First-principles data

Calculations on AsBrNb [P3m1, no. 156] with LDA (remark: doubtful: it includes the strain energy of another functional's geometry) yield an energy of formation of -0.55 eV/atom.

Calculations on As2AuCoS2 [P2_1, no. 4] (+3% biaxial strain in the (010) plane) with PBE yield a density of states within about 0.4 eV of the Fermi level of 0.551 states/eV per atom, an energy relative to the unstrained cell of 16.59 meV/atom and a mean in-plane stress, positive in tension of 4.857 GPa.